am-InGaZnO4, O atom (bonded to 1 In, 1 Ga and 2 Zn; 3.20 Å from the defect) at an O vacancy holding two H (charge 0; as two H on metals; the missing O was bonded to 3 In and 1 Ga; nearest metals Ga at 1.7 Å, In at 2.1 Å, In at 2.3 Å, In at 2.6 Å and Zn at 3.4 Å) | HSE06 on r2SCAN geometries (remark: such values missed their lab check; a learned potential made the glass) | ¹⁷O quadrupole coupling constant (C_Q) -3.11 MHz